HSE06+D3 gives Re8AgTe8Se8Cl31 [P1] a V/N of 26.1 Å³ per atom.
r²SCAN gives Al2BeSi34C36 [Cm] (ISPIN = 1) a V/N of 10.3 Å³ per atom.